Computed values

With r2SCAN, harmonic, we obtain for HgSSeZn (R3m, no. 160) (element: Hg) a 1D u_rms(Hg) at 298 K (r2SCAN) of 0.174 Å.